DFT results

ωB97M-V//ωB97X-D3(BJ) predicts that gaseous MnEt(CO)4 (name: tetracarbonyl(ethyl)manganese) (remark: not checked against measurements; the double hybrid and the other functionals disagree) has a vertical IE of 7.96 eV. DFT-HSE06 gives an Al vacancy near the interface of Al2O3 on Al0.25Ga0.75N(0001) (4.1 Å into the Al0.25Ga0.75N from interface 2, the N face, (000-1), of Al0.25Ga0.75N against Al2O3, at a site bonded to 4 N) (remark: one site in one model; the defect moves or rebonds away from this site; not converged with the cell's size; this method missed its lab check) an effective correlation energy U for defect charge q = +3 of 0.83 eV. rev-vdW-DF2 predicts that the band of the antisymmetric C-H stretch of CH3 bonded to C (4 modes per cell) at the reacting site after the step Ru(dmbd)(CO)3 → Ru(dmbd)(CO)2* + CO* (dmbd = 2,3-dimethylbutadiene) on clean Mo(110) (cell area 1.1 nm²) (remark: such values missed their lab check in r2SCAN+rVV10; the product may have lower forms) has an intensity-weighted mean harmonic frequency of 2977 cm⁻¹. PBE0-D3(BJ) on r²SCAN+rVV10 geometries gives one He atom in amorphous Y2O3 (at one cell's lowest site, centred 2.46 Å from the nearest atom of the undisturbed glass, closest contact He to O 2.59 Å) (remark: not checked against measurements; a learned potential made the glass) a solution energy (relative to the free gas, negative if bound) of 0.15 eV. TASK gives a regular germanium-germanium bond close to the Ge(001)/nitrided GeO2 interface (at a depth of 1.1 Å in the Ge from interface 2) (remark: one site in one model; one charge is only metastable; its rebonding leaves an atom further out short of a bond; the same calculation in HSE06 missed its lab check) a (+2/+1) charge transition level above the Ge VBM of -0.14 eV and a (+1/0) charge transition level above the Ge VBM of -1.75 eV. r²SCAN+rVV10 gives the reaction SiH(NMe2)3 → SiH(NMe2)2* + NMe2* (dissociative adsorption) on Si(100)-p(2×2) buckled-dimer surface, adsorbate-free (1.18 nm² supercell) (remark: its k-points omit Γ, so the gap may be too wide) an E_HOMO − E_vac of the slab before the reaction step of -5.35 eV and a slab LUMO energy relative to vacuum before the reaction step of -4.90 eV. RPBE on r²SCAN geometries gives vacancy-mediated Mo diffusion in purple plague (AuAl2) (No. 225) (on the Al sublattice, in a pair with one Al vacancy) (remark: the same calculation in r2SCAN missed its lab check; may not be converged with the cell's size; a moment differs between the k-meshes) an activation energy of diffusion at a fixed vacancy concentration of 0.94 eV. r²SCAN on r²SCAN+rVV10 geometries predicts that a surface Zn atom (bonded to 3 S, and to O of the adsorbate; 0.3 Å below the adsorbate-free surface's top heavy atom) beside intact adsorbed acetic acid on bare zinc-blende ZnS(110) (surface concentration Γ = 0.82 nm⁻²) has a net Bader charge of the zinc atom in the ground state of 1.03 e and a final-state Bader charge of Zn, including the core-hole charge of 1.54 e.